reaction Ru(cymene)* → Ru(cyclo[C(CH(CH2)(CH3))CHCHC(CH3)CHCH])* + H* on Ru(10-15), cymene: p-cymene by r2SCAN+rVV10//rev-vdW-DF2 (remark: the same calculation in rev-vdW-DF2 missed its lab check) → activation barrier relative to the adsorbed reactant 0.46 eV
reaction Rh(cyclo[CH2CH2CHCHCH2CHCHCH])(acac)* → Rh(acac)* + cyclo[CH2CH2CHCHCH2CHCHCH]* on Rh(211), acac: acetylacetonate by RPBE//rev-vdW-DF2 → activation barrier relative to the adsorbed reactant 0.46 eV
surface reaction CH3Cl_ads → CH3_ads + Cl_ads on single-crystal Ir(111) by RPBE//rev-vdW-DF2 (remark: a stray imaginary mode, so a lower structure may lie near; the program warned about an electronic state; the reactant is unbound in this method, so this means little) → activation barrier relative to the adsorbed reactant 1.27 eV
the reaction Al(acac)(CH3)* → Al(CH3)* + acac* on Mo(110), acac: acetylacetonate by RPBE//rev-vdW-DF2 (remark: DFT didn't follow the whole path) → activation barrier relative to the adsorbed reactant 0.55 eV
Mo(NH3)(CO)* → Mo(NH3)* + CO* on the Mo/N-terminated β-Mo2N(001) surface by r2SCAN+rVV10//rev-vdW-DF2 (remark: the same calculation in rev-vdW-DF2 missed its lab check) → activation barrier relative to the adsorbed reactant 0.55 eV
dissociation of adsorbed Cu(CH3C(O)CHC(CH2)O)(P(CH3)3) into Cu(P(CH3)3)* and CH3C(O)CHC(CH2)O* on Cu(111) by r2SCAN+rVV10//rev-vdW-DF2 (remark: the same calculation in rev-vdW-DF2 missed its lab check; the top lies below the separated reactants or products) → activation barrier relative to the adsorbed reactant 0.35 eV
surface reaction H2O_ads → OH_ads + H_ads on single-crystal W(110) by rev-vdW-DF2 (remark: this method missed its lab check) → activation barrier relative to the adsorbed reactant 0.46 eV, ETS − E(gas-phase reactant) -0.27 eV
surface reaction CH3NH2(ads) → CH2NH2(ads) + H(ads) on C49-TiSi2(021) with Si termination (lattice parameters a < c < b) by rev-vdW-DF2 (remark: this method missed its lab check) → activation barrier relative to the adsorbed reactant 1.15 eV, ETS − E(gas-phase reactant) 0.15 eV